DFT results

| Formula | Space group | Case | Functional | Remark | Result |
|---|---|---|---|---|---|
| 4H-silicon carbide | P63mc, no. 186 | Cd substitutional on Si (Cd_Si), 4H structure, defect on Si_h with net charge +1 and 3 unpaired electrons, carrier scattering not included, 1e20 defects per cm³ | HSE06 (partly with r2SCAN force constants) + T-matrix and Boltzmann transport | the same calculation in r2SCAN missed its lab check on dopants that give free carriers; the defect's scattering is probably a little low; leaves out scattering by the defect's spin or reorientation; from a small supercell, whose images affect the defect strongly | mean phonon-defect scattering rate τ⁻¹ at 2 THz from the force-constant perturbation VK alone 0.35 ns⁻¹; mean phonon-defect scattering rate τ⁻¹ at 3 THz from the force-constant perturbation VK alone 1.9 ns⁻¹; mean phonon-defect scattering rate τ⁻¹ at 4 THz from the force-constant perturbation VK alone 6.9 ns⁻¹; mean phonon-defect scattering rate τ⁻¹ at 6 THz from the force-constant perturbation VK alone 100 ns⁻¹; mean phonon-defect scattering rate τ⁻¹ at 8 THz from the force-constant perturbation VK alone 130 ns⁻¹; mean phonon-defect scattering rate τ⁻¹ at 12 THz from the force-constant perturbation VK alone 85 ns⁻¹ |
| beta-Ga2O3 | C2/m | Fe on Ga's site, octahedral Ga site, charge +1, 2 unpaired electrons, no free-carrier scattering, 1e20 defects/cm³ | r2SCAN + T-matrix and Boltzmann transport | this method missed its lab check on dopants that give free carriers; the defect's scattering is probably a little low; leaves out scattering by the defect's spin or reorientation; the change in the bonds probably reaches beyond the atoms calculated | mean phonon-defect scattering rate τ⁻¹ at 1.5 THz from the force-constant perturbation VK alone 0.43 ns⁻¹; mean phonon-defect scattering rate τ⁻¹ at 2 THz from the force-constant perturbation VK alone 1.9 ns⁻¹; mean phonon-defect scattering rate τ⁻¹ at 3 THz from the force-constant perturbation VK alone 7.0 ns⁻¹; mean phonon-defect scattering rate τ⁻¹ at 4 THz from the force-constant perturbation VK alone 29 ns⁻¹; mean phonon-defect scattering rate τ⁻¹ at 6 THz from the force-constant perturbation VK alone 35 ns⁻¹ |
| indium gallium zinc oxide (ZnInGaO4) | R3m, no. 160 | Sc substitutional on In (Sc_In), ordered approximant, 1×10²⁶ neutral defects/m³ | HSE06 (partly with r2SCAN force constants) + T-matrix and Boltzmann transport | the same calculation in r2SCAN missed its lab check; the real, disordered material conducts heat much less well | mean phonon-defect scattering rate τ⁻¹ at 0.5 THz from the force-constant perturbation VK alone 0.00021 ns⁻¹; mean phonon-defect scattering rate τ⁻¹ at 1 THz from the force-constant perturbation VK alone 0.0033 ns⁻¹; mean phonon-defect scattering rate τ⁻¹ at 1.5 THz from the force-constant perturbation VK alone 0.020 ns⁻¹; mean phonon-defect scattering rate τ⁻¹ at 2 THz from the force-constant perturbation VK alone 0.090 ns⁻¹ |